Crystal, Symmetry, System, Functional, Remark, Result
amorphous HfO2 with 6.7 OH per nm², -, "reaction C3H9Si* + H2O → C3H10OSi + H* at a full inhibitor layer of (diethylamino)trimethylsilane (bound by SiMe3(NEt2) + H* → SiC3H9* + C4H11N; 2.5 per nm²), 1.19 nm² cell, gas at 10 Pa", transition-state theory on optB88-vdW//r2SCAN+rVV10, r2SCAN+rVV10 missed its lab check on layers' densities and losses; one patch of a glass that a learned potential made; the loss may only thin the layer; with estimated vibrations, "common logarithm of the net per-site reaction rate in s⁻¹ at 150 °C, competition from other reactions ignored -14.1; common logarithm of the net per-site reaction rate in s⁻¹ at 250 °C, competition from other reactions ignored -11.3; common logarithm of the net per-site reaction rate in s⁻¹ at 350 °C, competition from other reactions ignored -9.4; common logarithm of the net per-site reaction rate in s⁻¹ at 450 °C, competition from other reactions ignored -8.0"
unsupported (110) nanosheet comprising 7 cationic layers of m-Hf₀.₅Zr₀.₅O₂ (P21/c), -, "interleaved Hf and Zr atomic planes, adsorbate-free", HSE06 on r2SCAN+rVV10 geometries, this method missed its lab check; the k-mesh can miss a band edge, bulk-based ionization potential (IP) of the surface with higher E_vac 6.94 eV; ionisation energy from the bulk band edge (face with the lower vacuum level) 6.81 eV
gas-phase reaction InBr3(OMe2) → InBr3 + Me2O, -, -, ωB97M-V//PBE0-D3(BJ), this method missed its lab check, BDE_298 92.4 kJ/mol; G(products) − G(reactants) at 298 K and 1 bar 48 kJ/mol; G(products) − G(reactants) at 500 K and 1 bar 16 kJ/mol; G(products) − G(reactants) at 700 K and 1 bar -15 kJ/mol
HfSi, Pnma, "interstitial Si, in an open site, not as a dumbbell, lowest such form found", PBEsol + dilute-defect thermodynamics with r2SCAN vibrations, not checked against measurements, "log₁₀ of the thermal-equilibrium defect concentration per lattice site at 400 °C at exact stoichiometry -31.4; log10 ceq (per lattice site) at 400 °C, Hf-rich by 0.2 at.% -46.1; log10 ceq (per lattice site) at 400 °C, Si-rich by 0.2 at.% -22.6"
alpha-quartz SiO₂, P3₂21, "interstitial nitrogen atom (Nᵢ), charge 0, spin 1/2, about C1 symmetry, nucleus: O with 2 Si at 1.60 to 1.61 Å, 2.65 Å from the atom with the most spin", HSE06, -, spin-up minus spin-down p occupation in the atom's PAW sphere 0.006 electrons
free pair of neutral silver and iodine atoms, -, "lowest state found, classical two-body scattering using the repulsive portion of V(R), COM collision energy", scalar-relativistic Hartree-Fock, not checked against measurements, σMT(E = 100 eV) 5.46 Å²; σMT(E = 300 eV) 3.61 Å²; σMT(E = 1000 eV) 2.05 Å²; σMT(E = 3000 eV) 1.11 Å²
gaseous TaCl4(OAc), -, name: (acetato)tetrachlorotantalum, ωB97M-V without VV10//ωB97X-D3(BJ), -, electric dipole moment 3.39 D
cubic Al₂Sc, Fd3̄m, V_Al-V_Sc divacancy, PBEsol + transition-state theory with r2SCAN vibrations, the same calculation in r2SCAN missed its lab check on diffusion in compounds, base-10 logarithm of the defect diffusivity in cm²/s at 300 °C -9.7
cubic Y₂O₃, Ia3̄, "pair made of a native oxygen interstitial and a native oxygen interstitial (Oᵢ–Oᵢ), minimum-energy configuration at every charge state", HSE06, the pair may not be bound; the supercell may bias an open shell's anisotropy; not checked against measurements, "lowest eigenvalue of the elastic dipole tensor in charge state +2, with the Fermi level at the VBM (positive for lattice expansion) 11.4 eV; elastic dipole P_mid (intermediate eigenvalue, positive for outward expansion of the crystal), charge +2, EF = VBM 19.0 eV; P_max(q = +2, EF = E_VBM), largest eigenvalue of the elastic dipole tensor (positive = expansion) 24.7 eV"
"amorphous Si2N2O with 1.7 NH2, 3.4 OH and 3.4 NH per nm²", -, "reaction O-H* + PH2(tBu) → O-PH(tBu)* + H2 (PH2(tBu) = (tert-butyl)phosphine), 1.18 nm² cell", ωB97M-V//r2SCAN+rVV10, not checked against measurements; its edge-sharing tetrahedra may be unusually reactive; one patch of a glass that a learned potential made; the slab has a lower form, "ΔE, separated reactants → separated products -0.39 eV"
gas-phase dissociation AsHEt → AsEt + H, -, -, B2GP-PLYP-D3(BJ)//ωB97X-D3(BJ), not checked against measurements, bond cleavage energy at 0 K 2.83 eV
gas-phase reaction SiCl(CH3)3 + cyclo[NHSiH2NHSiH2] → Si(CH3)3(cyclo[NSiH2NHSiH2]) + HCl, -, second reactant: a molecular model of a silazane ring of two Si; surface modeled: silicon nitride, r2SCAN-D4//ωB97X-D3(BJ), not checked against measurements; a structure keeps a stray imaginary mode, enthalpic barrier at 298 K from infinitely separated reactants along the singlet reaction path 107.5 kJ/mol
cyclo[C(CCH)CHCH(O)CHCHCH]* + O* → cyclo[C(CC)CHCH(O)CHCHCH]* + OH* on Mo(111), -, -, optB88-vdW//rev-vdW-DF2, the same calculation in rev-vdW-DF2 missed its lab check, barrier height from the separately adsorbed reactants 1.10 eV
non-crystalline Al₂O₃ with 7.2 surface OH groups per square nanometer, -, "reaction [C4H9O3P]H* + Hf(NMe2)4 → [C4H9O3P]Hf(NMe2)3* + HNMe2 (Hf(NMe2)4 = tetrakis(dimethylamido)hafnium) at a full inhibitor layer of butylphosphonic acid (bound by BuPO3H2 + OH* → PC4H10O3* + H2O; 5.4 per nm²), at a gas pressure of 10 Pa, in a 1.11 nm² simulation cell", transition-state theory on optB88-vdW//r2SCAN+rVV10, "not checked against measurements; a chelated product may be lower; a product has no bond to the surface, and might desorb; one patch of a glass that a learned potential made; other bonds change too; the reference layer relaxed to a lower form; the slab has a lower form; with estimated vibrations", Arrhenius activation energy for product desorption into the gas phase at 250 °C 0.61 eV; log10[k_des(product) (s⁻¹)] at 250 °C 11.0
"Sc:ZrO₂ in the antipolar Pbca phase, 6.25 cation% Sc, with compensating V_O on 1.56% of O sites", -, "+1% biaxial strain relative to the polar phase's (001) plane, lowest-energy orientation for this phase, one Zr₃₀Sc₂O₆₃ SQS cell", PBEsol, not checked against measurements, shortest pseudocubic lattice parameter 4.989 Å; intermediate pseudocubic lattice parameter 5.100 Å; longest pseudocubic lattice parameter 5.299 Å
N on O's site with added H near the interface of amorphous HfO2 on amorphous InGaZn4O7, -, 2.7 Å into the amorphous InGaZn4O7 from interface 1, HSE06, one site in one model; the passivant doesn't stay bonded at the defect; this method missed its lab check, isotropic 14N hyperfine parameter at the most spin-polarized atom in charge state +1 25.9 MHz